DFT results

Crystal	Case	Method	Remark	a (fixed at the monolayer value) [Å]	Change in the potential step ΔV = V(vacuum above) − V(vacuum below) [mV]	out-of-plane 2D switchable polarisation (magnitude of ΔPz/2) [pC/m]	E_barrier for interlayer sliding [meV per unit cell]	Area-normalized sliding barrier [meV/Å^2]	C11 (2D, monolayer) [N/m]
a parallel bilayer of GaS sliding from AbbA BccB to AbbA CaaC stacking	under a vertical pressure of 2 GPa, sites lettered from the bottom, anions in capitals	r2SCAN+rVV10	not checked against measurements	3.576	40.9	0.181	27.81	2.511	97.3